Computed values

Task: estimate the PBE0@PBE result for a two-dimensional structure of WSTe (space group R3m) (2-layer-thick film).
Answer: calculated smallest direct gap 1.839 eV

Task: estimate the DFT-r2SCAN result for the point defect N(i)^{0} in ordered Ge0.5Si2.5N4 (space group Pm) (28-atom cell, chemical potentials of the pure elements) (remark: doubtful: it includes the strain energy of another functional's geometry).
Answer: formation energy 5.03 eV